Simulation summary

Q: What does LDA give for MoCrS₄ (space group No. 187)?
A: The lowest zone-centre optic mode frequency (negative when imaginary) is 38.94 cm⁻¹.

Experimentally, unstrained PbTiO3 (P4mm) has an electronic permittivity of 7 (300 K). Experimentally, unstrained PbTiO3 (tetragonal, P4mm) has a refractive index of 2.75 (at 589 nm).
Q: What does PBEsol give for tetragonal PbTiO3 (space group P4mm) (+1% biaxial strain in the (110) plane)?
A: The lowest zone-centre optic mode frequency (negative when imaginary) is 87.18 cm⁻¹, the average ε∞ is 7.067 and the long-wavelength index of refraction (isotropic average) is 2.658.

Q: What does MACE-MPA-0 (machine-learned potential) give for Hf₂Zr₂SnSe₁₀ (space group No. 166) (remark: doubtful: it relaxed to a cell whose proportions differ from the given one's by over 8%)?
A: The lowest zone-centre optic mode frequency (negative when imaginary) is 23.09 cm⁻¹.

Task: estimate the PBEsol result for Mg4SSeTe2 (space group P-42m).
Answer: lowest zone-centre optic mode frequency (negative when imaginary) 56.00 cm⁻¹

Task: estimate the PBE result for PdNiSi (space group No. 216).
Answer: lowest zone-centre optic mode frequency (negative when imaginary) 205.1 cm⁻¹

Q: What does PET-MAD-S 1.6 (machine-learned potential) give for GaAlAsSb (space group P3m1) (+3.6% uniaxial strain along [1-100])?
A: The lowest zone-centre optic mode frequency (negative when imaginary) is 56.27 cm⁻¹.

Q: What does PET-OMat-S (machine-learned potential) give for hcp Au (space group P63/mmc)?
A: The lowest zone-centre optic mode frequency (negative when imaginary) is 36.65 cm⁻¹.

Task: estimate the r2SCAN result for Mg₂CdZn₂S₅ (space group No. 44).
Answer: lowest zone-centre optic mode frequency (negative when imaginary) 49.97 cm⁻¹, average ε∞ 4.701 and long-wavelength index of refraction (isotropic average) 2.168

Task: estimate the PET-OMat-S (machine-learned potential) result for MnFePd₃Co₃ (space group No. 38).
Answer: lowest zone-centre optic mode frequency (negative when imaginary) 80.99 cm⁻¹

Q: What does PET-OMAD-S (machine-learned potential) give for InGaSb₂ (space group No. 166)?
A: The lowest zone-centre optic mode frequency (negative when imaginary) is 62.40 cm⁻¹.

Task: estimate the PBE result for Hg₃S₂Se (space group No. 164).
Answer: lowest zone-centre optic mode frequency (negative when imaginary) -125.5 cm⁻¹

Q: What does MACE-MPA-0 (machine-learned potential) give for LiAlGe (space group No. 216)?
A: The lowest zone-centre optic mode frequency (negative when imaginary) is 257.7 cm⁻¹.